{"compound": "amorphous SiO₂ surface with an OH density of 4.1 nm⁻²", "system": "tricarbonyl(1,3-cyclohexadiene)ruthenium adsorbed on a full inhibitor layer of trimethoxy(propyl)silane (bound by Si(nPr)(OMe)3 + H* → SiC5H13O2* + CH4O; 2.8 per nm²), less one molecule per cell,, slab cell with a surface area of 1.45 nm²", "method": "r2SCAN+rVV10", "remark": "not checked against measurements; one patch of a glass that a learned potential made; the slab has a lower form", "molecular adsorption energy, E(surface + molecule) − E(surface) − E(molecule) [eV]": -0.71}
{"compound": "amorphous Si3N4 with 4.3 NH2 and 4.3 NH per nm²", "system": "(cyclopentadienyl)tris(dimethylamido)hafnium adsorbed on a full inhibitor layer of acetic acid (bound by AcOH + NH2* → C2H3O2* + NH3; 4.3 per nm²), less one molecule per cell,, 1.16 nm² cell", "method": "r2SCAN+rVV10", "remark": "not checked against measurements; one patch of a glass that a learned potential made; the slab has a lower form", "molecular adsorption energy, E(surface + molecule) − E(surface) − E(molecule) [eV]": -0.94}